Calculated properties

Crystal; Space group; Case; Functional; DOS within ~0.4 eV of E_F [states/eV per atom]
AlB2-type hafnium diboride; P6/mmm, no. 191; O_i⁰, 24-atom cell; SCAN; 0.143
ScAu2Zn; Fm-3m; Ta substituting for Sc, 1 in 8; LDA+SOC; 0.446
Cu2ZnSnSe3Te; Cm; As substituting for Te, 1 in 4; HSE06; 0.185
TaNbW4; P-3m1, no. 164; Pb_Ta, 1 in 6; r2SCAN+SOC; 0.464